Si-site C at the (131) twin boundary in the C54 phase of TiSi<sub>2</sub> (substituting on the most open Si site, one solute atom per 0.73 nm², with a the shortest axis and c the longest) was studied in r2SCAN meta-GGA (remark: not checked against measurements; the solute relaxes over 1 Å off that site), where its E<sub>seg</sub> relative to a substitutional site in bulk TiSi<sub>2</sub> (negative if bound) equals -0.36 eV. Sb on an interfacial Si site (coherent interface, C54 TiSi<sub>2</sub>(001) / O-terminated α-quartz SiO<sub>2</sub>(0001)) (a single solute atom per 0.59 nm², 1:1 in-plane cell ratio, misoriented by 0.1°, SiO<sub>2</sub> strained -2.9%/-3.4%, shortest axis taken as a and longest as c) was studied in RPBE (remark: not checked against measurements; an idealized interface, with no sites tried inside the SiO2), where its segregation energy at the most stable site, relative to a substitutional site in bulk TiSi<sub>2</sub> (negative = favorable segregation) equals -0.97 eV. Cl substituting for Ti at the coincidence interface of C54 TiSi2(001) with two sheets of graphene (substituting on the most open Ti site, one solute atom per 0.59 nm², matched at 1:4 surface cells, rotated by 0.1°, graphene strained by -2.8% and -3.4%, with a the shortest axis and c the longest) was studied in r2SCAN+rVV10 (remark: not checked against measurements; an idealized interface, with no sites tried inside the graphene; the solute relaxes over 1 Å off that site), where its E<sub>seg</sub> relative to a substitutional site in bulk TiSi<sub>2</sub> (negative if bound) equals -4.20 eV. Within r2SCAN meta-GGA, S substituting for Ti at the coincidence interface of C54 TiSi2(001) with Ti-terminated TiN(111) (substituting for Ti 0.5 Å from the interface plane, one solute atom per 1.38 nm², matched at 7:19 surface cells, rotated by 4.2°, TiN strained by -3.1% and -3.6%, with a the shortest axis and c the longest) (remark: not checked against measurements; an idealized interface, with no sites tried inside the TiN; may not be fully relaxed; the host has moments that may be an artifact; the interface was relaxed in a higher electronic state; the solute relaxes over 1 Å off that site) is found to have an E<sub>seg</sub> relative to a substitutional site in bulk TiSi<sub>2</sub> (negative if bound) of -2.42 eV. Within r2SCAN meta-GGA, P substituting for Ti at the coincidence interface of C54 TiSi2(001) with Si-terminated 3C-SiC(111) (substituting on the most compressed Ti site, one solute atom per 0.59 nm², matched at 3:7 surface cells, rotated by 10.7°, SiC strained by 1.6% and 1%, with a the shortest axis and c the longest) (remark: not checked against measurements; an idealized interface, with no sites tried inside the SiC; the two sides sheared, so it depends on the coverage) is found to have an E<sub>seg</sub> relative to a substitutional site in bulk TiSi<sub>2</sub> (negative if bound) of -1.28 eV. As substituting for Si at the coincidence interface of C54 TiSi2(001) with Ta-terminated WC-type TaN(0001) (substituting on the most open Si site, one solute atom per 1.38 nm², matched at 7:19 surface cells, rotated by 4.2°, TaN strained by -1.2% and -1.8%, with a the shortest axis and c the longest) was studied in r2SCAN meta-GGA (remark: not checked against measurements; an idealized interface, with no sites tried inside the TaN; the host has moments that may be an artifact), where its E<sub>seg</sub> relative to a substitutional site in bulk TiSi<sub>2</sub> (negative if bound) equals 0.05 eV.